Computed values

With HSE06, we obtain for Sc6FeSe2 [P-62m] (remark: doubtful: it includes the strain energy of another functional's geometry) a heat of formation of -0.7 eV/atom.
With PET-OMat-S (machine-learned potential), we obtain for Hf5WCo4 [P4/mmm] a heat of formation of -0.3 eV/atom.
With SCAN+rVV10, we obtain for Fe2ZnGa [I4/mmm] (remark: doubtful: it includes the strain energy of another functional's geometry) a heat of formation of -0.1 eV/atom.
Calculations on Cd5ZnS3Se3 [P3m1] with r2SCAN yield a heat of formation of -0.8 eV/atom.
Calculations on Ti3MoSi2 [P-3m1] with PET-OMat-S (machine-learned potential) yield a heat of formation of -0.6 eV/atom.
With PET-OMAD-S (machine-learned potential), we obtain for MgHg2Be2Te5 [R3m] a heat of formation of -0.3 eV/atom.
Calculations on Cu3GeS4 [Pmn21] with r2SCAN yield a heat of formation of -0.4 eV/atom.
Calculations on Ga4B2N4AsP [Cm] with r2SCAN yield a heat of formation of -0.4 eV/atom.
Calculations on WVS2Te2 [P-6m2] (ferromagnetic order) with rev-vdW-DF2 yield a heat of formation of -0.5 eV/atom.
With HSE06, we obtain for CaCrH6 [R-3] a heat of formation of 0.0 eV/atom.
Calculations on La2ScAlO6 [R-3] with PBEsol yield a heat of formation of -3.5 eV/atom.
Calculations on V5In [Cmmm] with PET-MAD-S 1.6 (machine-learned potential) yield a heat of formation of 0.0 eV/atom.